{"formula": "ZnAuTi4C2", "sg": "P-6m2", "xc": "LDA (VWN)", "remark": "doubtful: the average over energy may be far from the value at the Fermi level itself, and can even change the other way", "electronic DOS in a window of about ±0.2 eV centered on the Fermi energy [states/eV per atom]": 0.746}
{"formula": "CsCl-type cobalt monosilicide", "xc": "r2SCAN+SOC", "electronic DOS in a window of about ±0.2 eV centered on the Fermi energy [states/eV per atom]": 0.511, "largest single-site spin moment (m_max) [μB]": 0.942, "maximum absolute local orbital moment [μB]": 0.017}